Calculated properties

When the neutral complex [VO(C4H4O6)(OH)(H2O)2] in water (distorted octahedral, singlet, ligand bound by 1 alcohol O and 1 carboxyl O, protonated at alcohol O and carboxyl O; ligand, in any protonation state: L-tartrate) is calculated with B3LYP-D4/C-PCM with no outer waters, the bond length from V to the ligand's alcohol O is 1.806 Å, the bond length from V to the ligand's carboxyl O is 1.989 Å, the bond length from V to oxo is 1.575 Å, the bond length from V to hydroxide is 1.789 Å, the shortest bond length from V to water is 2.094 Å and the longest bond length from V to water is 2.506 Å.